Computed values

When a rearranged form of fluorinated hexagonal La2O3(0001), with F, after adsorbing 1.7 HF per nm² (1.20 nm² cell) is calculated with r²SCAN+rVV10 (remark: a rebuilt layer, which a real surface needn't reach), the number of broken back bonds in the cell is 4.